Calculated properties

PET-OMat-S (machine-learned potential) run on ruthenium cobalt aluminum carbide RuCo2AlC (P4/mmm, No. 123), neutral antisite cobalt on the ruthenium sublattice, 30-atom cell, μi = μi(pure element) finished: formation energy = 0.0 eV
DFT-r2SCAN run on titanium antimonide Ti11Sb5 (C2, No. 5), neutral boron interstitial defect, supercell size: 32 atoms, chemical potential limit: Sb-rich finished: formation energy = 1.4 eV